crystal	symmetry	system	method	result
orthorhombic Ga3Al3N4As2	Pmm2, orthorhombic	uniaxial [010] strain of +2%	PBEsol	volume per atom 14 Å3/atom
cubic CsI	Fm-3m, cubic	ε_biax = +3% in the (001) plane, all other strains zero	PBE	minimum optical phonon frequency ω_min at the Γ point (imaginary modes negative) 41.21 cm-1
hexagonal RbAg4In6	P-6m2, hexagonal	4 GPa	r2SCAN	density of states within about 0.4 eV of the Fermi energy 0.291 states/eV per atom
cubic Cs2YAgF6	Fm-3m, cubic	under biaxial strain of +3% in the (110) plane	r2SCAN	volume per atom 20 Å3/atom